DFT results

Calculations on BaRh3B2 (P6/mmm) (+1% biaxial strain in the (0001) plane) with SevenNet-0 (machine-learned potential) yield a strain energy E<sub>s</sub> of 1.791 meV atom⁻¹ and an average in-plane stress (σ<sub>xx</sub> + σ<sub>yy</sub>)/2 (tensile > 0) of 1.974 GPa. Calculations on ThCr2Si2-type BaZn<sub>2</sub>P<sub>2</sub> with optB88-vdW yield a formation energy from the elements of -0.73 eV atom⁻¹. With mBEEF, we obtain for Cd<sub>3</sub>Ga<sub>3</sub>Sb<sub>3</sub>Se<sub>2</sub>S (Cm) an effective mass of electrons of 0.05 m_e. With PBEsol, we obtain for TaPd5 (Cmmm) (+0.8% biaxial strain in the (010) plane) a mean atomic volume of 15.0 Å3/atom. With HSE06, we obtain for HfNb (Fd-3m) an average DOS within approximately ±0.2 eV of the Fermi level of 1.285 states/eV per atom and an average Fermi velocity of 4.637 10⁵ m/s. With HSE06, we obtain for Ga<sub>2</sub>Al<sub>4</sub>N<sub>3</sub>As<sub>3</sub> (Cm) (+1.6% uniaxial deformation along [100]) (remark: doubtful: this method may have relaxed the cell to another structure than the given one) a calculated min. direct gap of 0.692 eV, a strain energy E<sub>s</sub> of -2.878 meV atom⁻¹ and a uniaxial normal stress (compression negative) of -4.204 GPa. Calculations on CaAl2C2 (P-3m1) with LAK yield an effective mass of electrons of 0.41 m_e. With OFR2, we obtain for BaZn<sub>2</sub>AgGa (I4mm) a mean atomic volume of 21.9 Å3/atom. With PET-MAD-S 1.6 (machine-learned potential), we obtain for Mg<sub>5</sub>Se<sub>2</sub>Te<sub>3</sub> (R3m) a Voigt–Reuss–Hill shear modulus of 15.18 GPa, a Young's modulus (Voigt–Reuss–Hill average) of 40.37 GPa, a c<sub>11</sub> of 63.99 GPa, a c<sub>12</sub> of 28.95 GPa, a c<sub>13</sub> of 25.02 GPa and a c<sub>33</sub> of 69.71 GPa. With PBEsol, we obtain for NaCuF<sub>2</sub> (R-3m) (remark: without LO-TO splitting) a highest phonon wavenumber at q = 0 (without LO–TO splitting) of 584 cm⁻¹. With MGGAC, we obtain for ScZrIn<sub>6</sub> (P4/mmm) an average DOS within approximately ±0.2 eV of the Fermi level of 0.379 states/eV per atom. Calculations on Ga6AsSb5 (Pmm2) with rMS-RPBEl yield a calculated electronic band gap of 0.00 eV. With optB86b-vdW, we obtain for BaAg<sub>2</sub>PtSi (I4mm) a formation energy from the elements of -0.38 eV atom⁻¹. Calculations on Al4N2AsSb (Pmm2) with PET-MAD-S 1.6 (machine-learned potential) yield a mean atomic volume of 16.5 Å3/atom. Calculations on ZrSe2I2 (C2/m) (+2% biaxial strain in the (001) plane) with MACE-MPA-0+D3(BJ) (machine-learned potential) yield a wavenumber of the lowest-lying optical phonon at the Brillouin zone centre (negative if imaginary) of 44.99 cm⁻¹. Calculations on In<sub>4</sub>N<sub>2</sub>PSb (P3m1) with CHGNet 0.3.0 (machine-learned potential) (remark: doubtful: it relaxed to a cell whose proportions differ from the given one's by over 8%) yield a wavenumber of the lowest-lying optical phonon at the Brillouin zone centre (negative if imaginary) of 14.83 cm⁻¹. Calculations on Pb<sub>2</sub>CdSn<sub>2</sub>S<sub>5</sub> (R-3m) with LDA yield a calculated min. direct gap of 0.204 eV. Calculations on VMn<sub>2</sub> (I4/mmm) with LDA yield a wavenumber of the lowest-lying optical phonon at the Brillouin zone centre (negative if imaginary) of 179.6 cm⁻¹. With PBEsol, we obtain for TaTiSi<sub>2</sub> (Pmn2<sub>1</sub>) (keeping the ZrTiSi<sub>2</sub> lattice) an average DOS within approximately ±0.2 eV of the Fermi level of 0.555 states/eV per atom. Calculations on Rb2TlInO4 (P2/m) (+1% biaxial strain in the (010) plane) with r2SCAN+D3(BJ)-ATM yield a strain energy E<sub>s</sub> of 1.592 meV atom⁻¹ and an average in-plane stress (σ<sub>xx</sub> + σ<sub>yy</sub>)/2 (tensile > 0) of 1.573 GPa. With PET-MAD-S 1.6 (machine-learned potential), we obtain for SrPt<sub>2</sub>Al (R-3m) a mean atomic volume of 22.2 Å3/atom. With r2SCAN, we obtain for wurtzite ZnSe (P63mc) (-4.5% biaxial strain in the (10-10) plane, other dimensions held) a mean NN distance of 2.376 Å, a minimum first-shell coordination distance d<sub>min</sub> of Se of 2.376 Å and a maximum first-shell Se–neighbour separation r<sub>max</sub> of 2.390 Å. With PBEsol, we obtain for Nb<sub>2</sub>W<sub>3</sub>Mo<sub>4</sub> (P-3m1) (under biaxial strain of +1% in the (0001) plane) an average DOS within approximately ±0.2 eV of the Fermi level of 0.514 states/eV per atom, a strain energy E<sub>s</sub> of 4.030 meV atom⁻¹ and an average in-plane stress (σ<sub>xx</sub> + σ<sub>yy</sub>)/2 (tensile > 0) of 3.848 GPa. Calculations on Ag<sub>4</sub>TeS<sub>7</sub> (P1) (under biaxial strain of +3.6% in the (001) plane) with HSE06 yield a calculated electronic band gap of 2.35 eV. With PBEsol, we obtain for Ga7NP6 (I-4m2) a hole eff. mass (directional harmonic avg.) of 0.208 m_e. With r2SCAN+D3(BJ), we obtain for Li<sub>2</sub>CdSiSeSTe<sub>2</sub> (Cm) a mean atomic volume of 25.5 Å3/atom. With BLYP, we obtain for Sc<sub>3</sub>Zn<sub>2</sub>Ga (P-3m1) (under biaxial strain of +1.6% in the (0001) plane) an average DOS within approximately ±0.2 eV of the Fermi level of 0.851 states/eV per atom. Calculations on Na2LiSb (F-43m) with PBEsol yield a calculated min. direct gap of 0.983 eV. With PBEsol, we obtain for BaAgF<sub>6</sub> (R-3m) a unit-cell edge length a of 7.530 Å, a c-axis length of 7.132 Å, a theoretical density of 5.109 g/cm³ and a mean NN distance of 2.082 Å. With GFN1-xTB (tight binding), we obtain for Ge<sub>3</sub>Si (Pmma) (under biaxial strain of +1.5% in the (010) plane) (remark: without LO-TO splitting) a highest phonon wavenumber at q = 0 (without LO–TO splitting) of 314 cm⁻¹. With r2SCAN, we obtain for CaIn<sub>2</sub>TiO<sub>6</sub> (R3) (pressure: 3 GPa) a mean atomic volume of 12.2 Å3/atom. With PET-MAD-S 1.6 (machine-learned potential), we obtain for SrCuAsF (P4/nmm) a wavenumber of the lowest-lying optical phonon at the Brillouin zone centre (negative if imaginary) of 76.05 cm⁻¹.